Task: estimate the r2SCAN+D3(BJ)-ATM+SOC result for Mg2Rh4AlSi (P4/mmm) (remark: doubtful: it includes the strain energy of another functional's geometry).
Answer: energy of mixing ΔE_mix (reference states: MgRh2Si and MgRh2Al, both in space group Fm-3m) -37.55 meV/atom